| Formula | Symmetry | Case | Functional | Result |
|---|---|---|---|---|
| rhombohedral Ca3Ag2Al7 | R-3m, no. 166 | (10-11) surface plane | the study of adsorption in BEEF-vdW (on RPBE's structures) | BEEF-vdW ensemble uncertainty in the N adsorption energy 0.51 eV |
| triclinic Mn3Fe | P1, no. 1 | (011) surface plane, slab: large | the study of adsorption in BEEF-vdW (on RPBE's structures) | BEEF-vdW ensemble uncertainty in the N adsorption energy 0.25 eV |
| orthorhombic TiW | Cmmm, no. 65 | (010) surface plane, slab: large | the study of adsorption in BEEF-vdW (on RPBE's structures) | BEEF-vdW ensemble uncertainty in the N adsorption energy 0.35 eV; BEEF-vdW ensemble uncertainty in the O adsorption energy 0.21 eV; spread of the difference between the N* and O* binding energies across the BEEF-vdW ensemble 0.30 eV |